M-phase (P21/c) Hf₀.₅Zr₀.₅O₂ (011) film with 8 layers of metal ions and vacuum on both sides, Hf and Zr in alternate planes, with 1 HF taken up on each face per 38 Å² cell by one-shot HSE06 on r2SCAN+rVV10 orbitals and geometries (remark: not checked against measurements; sensitive to the arrangement of H; the k-mesh can miss a band edge) => ionisation energy (face with the higher vacuum level) 8.39 eV, ionisation energy (face with the lower vacuum level) 8.33 eV, electron affinity (face with the higher vacuum level) 2.80 eV, electron affinity (face with the lower vacuum level) 2.74 eV, calculated band gap (counting any surface states) 5.59 eV